* 4H-SiC, point defect Ag<sub>i</sub>, 4H polytype, charge +1, atom: Ag with 6 C at 2.11 to 2.52 Å and 6 Si at 2.26 to 2.45 Å, part of the defect: r2SCAN net Bader charge on Ag in the ground state 0.07 e
* cubic AuAl<sub>2</sub> (Fm-3m), point defect Ag<sub>Au</sub>: r2SCAN Bader charge on Ag -3.04 e, magnetic moment on the Ag atom 0 μB, relaxation volume ΔV<sub>rel</sub> 0.9 Å^3, closest Ag-Al contact 2.61 Å
* cubic HfN (Fm-3m), added Ag atom, occupying a N site after displacing its N atom: r2SCAN Bader charge on Ag -1.11 e, magnetic moment on the Ag atom 0 μB, relaxation volume ΔV<sub>rel</sub> 27.6 Å^3, closest Ag-N contact 2.03 Å, closest Ag-Hf contact 2.44 Å
* Ag_i in amorphous Al<sub>2</sub>O<sub>3</sub>, q = 0 e, averaged over the simulation cells: r2SCAN (remark: a learned potential made the glass; charge or spin leaves the guest in some cells) atoms-in-molecules charge of Ag at the migration TS 0.18 e, net spin moment at the transition state of migration 1 μB, closest-atom distance from Ag in the transition-state configuration for migration 2.18 Å, transition-state strain energy of the glass matrix for migration 3.47 eV
* hexagonal MoP (P-6m2), silver diffusion by exchange with a vacancy, substitutional on the Mo site, paired with V_Mo: r2SCAN (remark: a structure wasn't relaxed in its final electronic state) q<sub>Bader</sub>(Ag) at the transition state 0.24 e, local magnetic moment on Ag in the transition state 0 μB, defect relaxation volume in the saddle-point configuration 10.7 Å^3, nearest silver-phosphorus distance at the transition state 2.54 Å, nearest silver-molybdenum distance at the transition state 3.19 Å
* single Ag impurity in carbon-doped silicon oxide (SiCOH) with 25% CH<sub>2</sub> bridging, q = 0 e, averaged over the simulation cells: r2SCAN (remark: the glass is a bond-switching model) atoms-in-molecules charge of Ag at the migration TS 0.09 e, net spin moment at the transition state of migration 1 μB, closest-atom distance from Ag in the transition-state configuration for migration 2.13 Å, transition-state strain energy of the glass matrix for migration 0.11 eV
* Ag_i in amorphous Ta<sub>39</sub>Al<sub>14</sub>N<sub>47</sub>, optimized from starting points in the largest free-volume pockets, avg. over sites: r2SCAN (remark: a learned potential made the glass) Bader effective charge of Ag at its stable site, positive for electron loss -0.22 e, Ag Bader volume at the local minimum 17.9 Å^3, magnetic moment of Ag at rest 0 μB, distance from Ag to its nearest neighbor at rest 2.28 Å
* Ag_i in amorphous HfO<sub>2</sub>, net charge -1, mean of per-cell minimum-energy sites: r2SCAN (remark: a learned potential made the glass; an electronic state is unsure) Bader charge on the Ag atom -0.35 e, net magnetic moment (spin) 0.0 μB